First-principles data

According to rev-vdW-DF2, ordered MoS₀.₅Te₁.₅ (P6̄m2) (P3m1 chemical order, 12% hetero-pairs) has an enthalpy of formation of -0.39 eV/atom.

According to DFT-PBEsol, Zr₂AuCuSi₄ (P4̄m2) has an enthalpy of formation of -0.58 eV/atom.

At the DFT-PBEsol level, GeCO₄ (P2₁) shows an enthalpy of formation of -1.34 eV/atom.

At the PET-MAD-S 1.6 (machine-learned potential) level, AlN (P6̄m2) shows an enthalpy of formation of -0.89 eV/atom. When AlN (P63mc) is measured, the formation enthalpy is -76.1 kcal/mol (298 K, dissociation pressure).

According to DFT-PBE, Au₂P₃ (C2/m) (remark: doubtful: it includes the strain energy of another functional's geometry) has an enthalpy of formation of -0.14 eV/atom. In experiments on it, the formation enthalpy is -23.3 kcal/mol (298 K).

According to r2SCAN+rVV10, InSc₃O₆ (Cm) (remark: doubtful: it includes the strain energy of another functional's geometry) has an enthalpy of formation of -3.35 eV/atom.

At the DFT-r2SCAN level, Ti₂NbN₃ (C2/m) (C2/m chemical order, 50% hetero-pairs) shows an enthalpy of formation of -1.67 eV/atom.

According to DFT-PBE, CoNbSe4 (P-6m2) (remark: doubtful: it includes the strain energy of another functional's geometry) has an enthalpy of formation of -0.48 eV/atom.